Simulation summary

When an O atom (bonded to 1 In and 3 Ga; 2.88 Å from the defect) at interstitial H (charge +1; as a hydroxyl; nearest metals In at 2.5 Å, In at 2.7 Å, Ga at 2.7 Å, Ga at 2.9 Å and In at 3.1 Å) in amorphous InGaZnO₄ (a-InGaZnO₄) is calculated with HSE06 on r2SCAN geometries (remark: such values missed their lab check; a learned potential made the glass), the oxygen-17 quadrupolar coupling C_Q is -2.41 MHz.